PBE0-D3(BJ)/SMD//B3LYP-D4 run on OH⁻ attack on a Ga(OH)2(H2O)-NH2 cluster representing GaN with Ga–N bond rupture in aqueous medium, 3 further explicit waters, etchant at 1 mol/L, hydrolysis (remark: this method missed its lab check; includes the metal's uptake of water; the metal may hold too few waters) finished: Gibbs energy of the reactant complex relative to the separated reactants (25 °C) = 3.4 kJ/mol, Gibbs energy of the transition state relative to the separated reactants (Ga-N breaks, 25 °C) = 5.8 kJ/mol, Gibbs energy of the product complex relative to the separated reactants (25 °C) = -8.1 kJ/mol
ωB97M-V/SMD//B3LYP-D4 run on oxidation of the Si–H bond in the SiGe cluster model Si(GeH3)(SiH3)(OH)–H by H2O2 in aqueous solution, 3 further explicit waters, etchant at 1 mol/L, multistep oxidation (remark: this method missed its lab check) finished: Gibbs energy of the reactant complex relative to the separated reactants (25 °C) = 22.3 kJ/mol, Gibbs energy of the intermediate relative to the separated reactants (adduct, 25 °C) = 76.8 kJ/mol, Gibbs energy of the second transition state relative to the separated reactants (H-O forms, Si-H breaks, O-O breaks and H transfer, 25 °C) = 126.7 kJ/mol, Gibbs energy of the product complex relative to the separated reactants (25 °C) = -420.4 kJ/mol
PBE0-D3(BJ)/SMD//B3LYP-D4 run on cleavage of the Sn–O bond by HCl in water for the Sn(OH)3-OSn(OH)3 cluster model of SnO2, 3 further explicit waters, etchant at 1 mol/L, its parts already together, a path on which the metal first binds the new group (remark: this method missed its lab check; includes the metal's uptake of water; the metal may hold too few waters; forms with a further bridge, which can be much lower, were left out) finished: Gibbs energy of the reactant complex relative to the separated reactants (25 °C) = -80.6 kJ/mol, Gibbs energy of the first transition state relative to the separated reactants (Sn-Cl forms and H transfer, 25 °C) = -53.8 kJ/mol, Gibbs energy of the intermediate relative to the separated reactants (with the bond whole and a new group other than water on the metal, 25 °C) = -112.4 kJ/mol, Gibbs energy of the second transition state relative to the separated reactants (Sn-O breaks, 25 °C) = -70.1 kJ/mol, Gibbs energy of the product complex relative to the separated reactants (25 °C) = -88.4 kJ/mol
LC-ωPBE-D3(BJ)/SMD//B3LYP-D4 run on aqueous-phase Si–F scission of Si(OH)3-F by the OH⁻ ion, 3 further explicit waters, etchant at 1 mol/L, associative path (remark: this method missed its lab check) finished: Gibbs energy of the reactant complex relative to the separated reactants (25 °C) = -19.5 kJ/mol, Gibbs energy of the first transition state relative to the separated reactants (Si-O forms and 2 H transfers, 25 °C) = 28.3 kJ/mol, Gibbs energy of the intermediate relative to the separated reactants (adduct, 25 °C) = -15.9 kJ/mol, Gibbs energy of the second transition state relative to the separated reactants (Si-F breaks, 25 °C) = -6.6 kJ/mol, Gibbs energy of the product complex relative to the separated reactants (25 °C) = -39.5 kJ/mol
r2SCAN-D4/SMD//B3LYP-D4 run on the aqueous cleavage of the Ti-O bond of Ti(OH)3-OTi(OH)3 (a cluster model of TiO2) by H3PO4, 3 further explicit waters, etchant at 1 mol/L, a path on which the metal first binds the new group (remark: this method missed its lab check; includes the metal's uptake of water; the metal may hold too few waters; forms with a further bridge, which can be much lower, were left out) finished: Gibbs energy of the reactant complex relative to the separated reactants (25 °C) = -12.8 kJ/mol, Gibbs energy of the first transition state relative to the separated reactants (Ti-O forms, 25 °C) = -1.9 kJ/mol, Gibbs energy of the first intermediate relative to the separated reactants (with the bond whole and a new group other than water on the metal, 25 °C) = -25.6 kJ/mol, Gibbs energy of the second transition state relative to the separated reactants (Ti-O forms, 25 °C) = -21.5 kJ/mol, Gibbs energy of the second intermediate relative to the separated reactants (with the bond whole and a new group other than water on the metal, 25 °C) = -43.5 kJ/mol, Gibbs energy of the third transition state relative to the separated reactants (H transfer, 25 °C) = -8.8 kJ/mol
LC-ωPBE-D3(BJ)/SMD//B3LYP-D4 run on splitting of the SiH2-Si bond by HF2⁻ at a (100)-type edge atom of a water-solvated ten-atom silicon cage with dangling bonds saturated by hydrogen, 3 further explicit waters, etchant at 1 mol/L, associative path (remark: this method missed its lab check) finished: Gibbs energy of the reactant complex relative to the separated reactants (25 °C) = 26.2 kJ/mol, Gibbs energy of the first transition state relative to the separated reactants (Si-F forms and 2 H transfers, 25 °C) = 76.7 kJ/mol, Gibbs energy of the first intermediate relative to the separated reactants (adduct, 25 °C) = 66.2 kJ/mol, Gibbs energy of the second intermediate relative to the separated reactants (with the bond broken and a new group on the center, 25 °C) = 105.8 kJ/mol, Gibbs energy of the third transition state relative to the separated reactants (H transfer, 25 °C) = 97.2 kJ/mol, Gibbs energy of the product complex relative to the separated reactants (25 °C) = -29.3 kJ/mol
ωB97M-V/SMD//B3LYP-D4 run on the aqueous oxidation of the Ge-H bond of GeH3-H by H2O2, 3 further explicit waters, etchant at 1 mol/L, one-step oxidation (remark: this method missed its lab check) finished: Gibbs energy of the reactant complex relative to the separated reactants (25 °C) = 26.9 kJ/mol, Gibbs energy of the product complex relative to the separated reactants (25 °C) = -341.5 kJ/mol
ωB97M-V/C-PCM//B3LYP-D4 run on the aqueous cleavage of the Si-H bond of SiH-H on an edge of a ten-atom cage cut from silicon and capped with H, as on a (100) face (a cluster model of silicon) by F⁻, 3 further explicit waters, etchant at 1 mol/L, associative path (remark: this method missed its lab check) finished: Gibbs energy of the reactant complex relative to the separated reactants (25 °C) = 40.1 kJ/mol, Gibbs energy of the first transition state relative to the separated reactants (Si-F forms, 25 °C) = 53.6 kJ/mol, Gibbs energy of the intermediate relative to the separated reactants (adduct, 25 °C) = 43.0 kJ/mol, Gibbs energy of the second transition state relative to the separated reactants (Si-H breaks and H transfer, 25 °C) = 118.8 kJ/mol, Gibbs energy of the product complex relative to the separated reactants (25 °C) = -20.2 kJ/mol